Computed values

HSE06 hybrid DFT gives Bi on Ge's site next to a vacancy of Ge in diamond-cubic Ge in Fd-3m (at the measured lattice, charge 0, spin 1/2, about Cs symmetry, nucleus: Ge with 3 Ge at 2.47 to 2.50 Å, with the most spin, mean of 2 alike) (remark: probably depends on the cell's size; sensitive to the k-mesh; rough, as it's sensitive to the k-mesh; the isotropic part lacks core polarization) a principal ⁷³Ge hyperfine value (smallest in size) of -99.1 MHz, a principal ⁷³Ge hyperfine value (middle in size) of -99.8 MHz and a principal ⁷³Ge hyperfine value (largest in size) of -127 MHz.

r²SCAN+rVV10 predicts that a Cl atom (in AlCl2; bonded to Al, and to Hf of the surface; accepting an H bond from O) of the adsorbed product of the step O-H* + AlCl3 → O-AlCl2* + HCl on hydroxylated monoclinic HfO2(001), with 7.6 bridging OH per nm² (coverage 0.95 per nm²) (remark: the product may have lower forms) has a bond length Cl-Al of 2.30 Å, a bond length Cl-Hf (to the surface) of 2.69 Å, a hydrogen-bond length from H to its acceptor (accepted from O) of 2.42 Å and a height above the adsorbate-free surface's top heavy atom of 1.2 Å.

RPBE predicts that a dangling bond on an N atom bonded to three Ga, near the HfO$_{2}$–GaN(0001) interface (1.2 Å into the GaN from interface 2, the N face, (000-1), of GaN against HfO2, total charge 0, reaction: N• + H2 → N-H + H) (remark: one path at one site in one model; the released atom ends up bonded, not free; the products have a lower arrangement; not checked against measurements) has an energy of the final state relative to the neutral dangling bond alone and H2 in the gas of -0.59 eV.

PBEsol ΔSCF on r²SCAN+rVV10 geometries predicts that a C atom (in C5MoO5; bonded to O and Mo) of reacted Mo(CO)6 (split into C5MoO5 (on Cu) and CO (on Cu)) on bare Cu(100) slab (θ = 0.99 nm⁻²) (remark: not checked against measurements; other products may be lower; a charge-transfer final state, so the main line may lie higher) has a core-level C 1s binding-energy shift (relative to C bonded to O and Mo in gaseous hexacarbonylmolybdenum, after adding the adsorbate-free surface's work function) of -2.54 eV.

harmonic transition-state theory on optB88-vdW//rev-vdW-DF2 gives the splitting of surface-bound CH$_{3}$OH into surface-bound CH$_{3}$O and H on the ruthenium (10$\bar{1}$5) surface already carrying 1.8 ethylcyclopentadienyl ligands per square nanometer (1.69 nm² surface supercell) (remark: the same calculation in rev-vdW-DF2 missed its lab check on clean surfaces' barriers; any barrier to entering the layer is left out) a log10 of the reaction probability per collision from the gas (300 °C, if the layer doesn't block it) of -0.3.

transition-state theory on r²SCAN+rVV10 predicts that the reaction O-ZrCl3* + H2O → O-ZrCl2(OH)* + HCl (co-reactant's ligand exchange; following O-H* + ZrCl4 → O-ZrCl3* + HCl; the grafted Zr is bonded to one O and two OH of the surface) on hydroxylated α-Al$_{2}$O$_{3}$(0001) surface bearing 15.3 bridging OH per nm² (1.37 nm² surface cell) (remark: this method missed its lab check on barriers; the products lie above the transition state) has a log10 of the rate of crossing the barrier in s⁻¹ (from the gas at 1 Torr, per free site, 100 °C) of 4.0, a log10 of the rate of crossing the barrier in s⁻¹ (from the gas at 1 Torr, per free site, 200 °C) of 3.8, a log10 of the rate of crossing the barrier in s⁻¹ (from the gas at 1 Torr, per free site, 300 °C) of 3.8, a log10 of the rate of crossing the barrier in s⁻¹ (from the gas at 1 Torr, per free site, 400 °C) of 3.8, a log10 of the rate constant of crossing the barrier in s⁻¹ (from the adsorbed state, 100 °C) of 4.4 and a log10 of the rate constant of crossing the barrier in s⁻¹ (from the adsorbed state, 200 °C) of 6.3.

r2SCAN meta-GGA predicts that vacancy-mediated iridium diffusion in NiSi$_{2}$ in Fm$\bar{3}$m (initial configuration Ir on Si site plus V(Si), ground-state pair has Ir shifted to the Ni site) has a Bader charge of Ir (at the transition state) of -1.12 e, a magnetic moment of Ir (at the transition state) of 0 μB, a relaxation volume (at the transition state) of -8.1 Å³, a shortest Ir-Si distance (at the transition state) of 2.42 Å and a shortest Ir-Ni distance (at the transition state) of 2.51 Å.

ωB97M-V with measured sublimation enthalpies gives the reaction CoCp(CO)2(g) + 1/2 CH3CH2OH(g) → Co(s) + CpH(g) + 1/2 CH3CHO(g) + 2 CO(g) (remark: this method missed its lab check) a reaction enthalpy at 298 K of 0.24 eV.